DFT results

hybrid DFT (HSE06) predicts that neutral antisite arsenic on the aluminum sublattice (As<sub>Al</sub>) (site 2 of 3) in Al<sub>6</sub>PAs<sub>5</sub> [#115] (48-atom cell) has a calculated largest spacing between adjacent energy levels near the Fermi level of 0.510 eV and a calculated energy gap between occupied and unoccupied states of 0.227 eV.